Simulation summary

## PbTiBa<sub>2</sub>O<sub>6</sub> in #99
MACE-MPA-0 (machine-learned potential) results
remark: without LO-TO splitting
highest optical phonon frequency at Γ: 685 cm^-1

## Sc<sub>4</sub>YN<sub>5</sub> in #166, +0.8% biaxial strain in the (10-10) plane
PET-MAD-S 1.6 (machine-learned potential) results
energy difference ΔE with respect to the unstrained lattice: 2.039 meV/atom
mean in-plane stress σ<sub>∥</sub> (positive = tensile): 3.363 GPa

## MoW<sub>3</sub>Se<sub>4</sub>Te<sub>4</sub> in #6, -2.4% uniaxial strain along [100]
HSE06@PBE results
theoretical bandgap energy: 1.28 eV

## TaZrMoS<sub>6</sub>, ultrathin sheet, on the lattice of MoZrTaSe6
PBEsol results
remark: doubtful
spin polarisation of the electronic states near the Fermi level: 8.77 %